{"formula": "orthorhombic Co2 Hf3 Pt2 Si5", "sg": "Pmm2, No. 25", "xc": "BEEF-vdW", "ΔH_f [eV/atom]": -0.62}
{"formula": "tetragonal Cd3 Hg1 S3 Se1", "sg": "P4/mmm, No. 123", "xc": "vdW-DF2", "ΔH_f [eV/atom]": -0.64}
{"formula": "monoclinic Al2 Au2 Se1 Te3", "sg": "C2, No. 5", "xc": "PBEsol+D3", "remark": "doubtful: it includes the strain energy of another functional's geometry", "ΔH_f [eV/atom]": -0.24}
{"formula": "tetragonal Pt2 Sc1 Zn1", "sg": "P4/mmm, No. 123", "xc": "RPA@r2SCAN", "remark": "doubtful: it includes the strain energy of another functional's geometry", "ΔH_f [eV/atom]": -1.01}
{"formula": "orthorhombic Ni1 Ta3 V2", "sg": "Cmmm, No. 65", "xc": "MACE-MPA-0 (machine-learned potential)", "ΔH_f [eV/atom]": -0.07}
{"formula": "MgCd2ZnTe4", "sg": "Pmm2", "xc": "WC", "ΔH_f [eV/atom]": -0.49}
{"formula": "Mg4In4Sn", "sg": "Cm", "xc": "PET-OMAD-S (machine-learned potential)", "ΔH_f [eV/atom]": -0.08}
{"formula": "cubic Cs2 Ir1 Li1 O6", "sg": "Fm-3m, No. 225", "xc": "MACE-MPA-0 (machine-learned potential)", "ΔH_f [eV/atom]": -1.16}
{"formula": "trigonal Ag3 In2", "sg": "P-3m1, No. 164", "xc": "WC", "ΔH_f [eV/atom]": -0.03}
{"formula": "orthorhombic Al4 Cu2 Rh1", "sg": "Cmmm, No. 65", "xc": "MS0", "ΔH_f [eV/atom]": -0.57}
{"formula": "rhombohedral C3 Mo1 N1 Ti3", "sg": "R3m, No. 160", "xc": "PET-MAD-S 1.6 (machine-learned potential)", "ΔH_f [eV/atom]": -1.06}
{"formula": "cubic Al4 Ca1 La1", "sg": "F-43m, No. 216", "xc": "r2SCAN+SOC", "ΔH_f [eV/atom]": -0.44}
{"formula": "C16H28CuN2O2", "sg": "C2/c", "xc": "HSE06+D3(BJ)", "remark": "doubtful: it includes the strain energy of another functional's geometry", "ΔH_f [eV/atom]": -0.20}
{"formula": "MgIn2P2", "sg": "P63/mmc", "xc": "PET-OMAD-S (machine-learned potential)", "ΔH_f [eV/atom]": -0.28}
{"formula": "orthorhombic Al3 As2 Sb1", "sg": "Immm, No. 71", "xc": "SCAN", "remark": "doubtful: it includes the strain energy of another functional's geometry", "ΔH_f [eV/atom]": -0.14}
{"formula": "monoclinic Al3 As1 S3", "sg": "Cm, No. 8", "xc": "MS2", "remark": "doubtful: it includes the strain energy of another functional's geometry", "ΔH_f [eV/atom]": -1.02}
{"formula": "hexagonal As2 Ba3 P1", "sg": "P-62m, No. 189", "xc": "SCAN", "remark": "doubtful: it includes the strain energy of another functional's geometry", "ΔH_f [eV/atom]": -1.25}
{"formula": "Ca2LaTaO6", "sg": "P21/c", "xc": "GGA-PBEsol", "ΔH_f [eV/atom]": -3.21}
{"formula": "trigonal C1 Hf1 N1 W1", "sg": "P3m1, No. 156", "xc": "r2SCAN meta-GGA", "ΔH_f [eV/atom]": -0.47}
{"formula": "orthorhombic Be1 Ge2 Hg1 P4", "sg": "Ama2, No. 40", "xc": "PET-MAD-S 1.6 (machine-learned potential)", "ΔH_f [eV/atom]": -0.12}
{"formula": "orthorhombic Mg1 N5 Sn4", "sg": "Immm, No. 71", "xc": "rev-vdW-DF2", "remark": "doubtful: it includes the strain energy of another functional's geometry", "ΔH_f [eV/atom]": 0.27}
{"formula": "InBiSSe2", "sg": "P3m1", "xc": "rev-vdW-DF2", "ΔH_f [eV/atom]": -0.48}
{"formula": "tetragonal Ga1 Mo1 Ni2", "sg": "P4/mmm, No. 123", "xc": "r2SCAN meta-GGA", "ΔH_f [eV/atom]": -0.18}
{"formula": "monoclinic In1 Sc1 Se4 Tl2", "sg": "P2/m, No. 10", "xc": "WC", "remark": "doubtful: it includes the strain energy of another functional's geometry", "ΔH_f [eV/atom]": -0.84}
{"formula": "CaO4", "sg": "P2/m", "xc": "DFT-LDA", "remark": "doubtful: it includes the strain energy of another functional's geometry", "ΔH_f [eV/atom]": -1.32}
{"formula": "rhombohedral Fe2 Mn3 Ni2", "sg": "R3m, No. 160", "xc": "SevenNet-l3i5 (machine-learned potential)", "ΔH_f [eV/atom]": 0.00}
{"formula": "monoclinic As1 Cd1 Ge1 P1", "sg": "Pc, No. 7", "xc": "GGA-PBEsol", "ΔH_f [eV/atom]": -0.07}
{"formula": "monoclinic Cl1 I1 Sr1", "sg": "C2/m, No. 12", "xc": "vdW-DF2", "ΔH_f [eV/atom]": -2.45}
{"formula": "orthorhombic Cl1 Sc1 Se1", "sg": "Pmmn, No. 59", "xc": "RPA@r2SCAN", "ΔH_f [eV/atom]": -2.11}
{"formula": "orthorhombic Ag1 Cu1 Hf2 K2 S6", "sg": "Amm2, No. 38", "xc": "AM05", "remark": "doubtful: it includes the strain energy of another functional's geometry", "ΔH_f [eV/atom]": -1.23}
{"formula": "trigonal Cu2 Sb2 Th1", "sg": "P-3m1, No. 164", "xc": "MACE-MPA-0 (machine-learned potential)", "ΔH_f [eV/atom]": -0.38}
{"formula": "monoclinic Ag3 Cd2 Ge2 Li1 S4 Se4", "sg": "C2, No. 5", "xc": "r2SCAN meta-GGA", "ΔH_f [eV/atom]": -0.53}